First-principles data

compound & case & theory & remark & ¹³C isotropic hyperfine parameter a$_{iso}$ [MHz] & axial component b of the carbon-13 hyperfine tensor (A∥ = a + 2b) [MHz] & Voronoi spin population of the atom [electrons] \\
\hline
4H-SiC & (F$_{\mathrm{C}}$–F$_{\mathrm{i}}$) defect complex, 4H polytype, charge +1, spin 1/2, on the quasi-cubic site of C, about C1 symmetry, nucleus: C with 4 Si at 1.88 to 1.89 Å, 6.52 Å from the atom with the most spin & PBEsol on HSE06 geometries & probably depends on the cell's size & 16.6 & 0.77 & 0.010 \\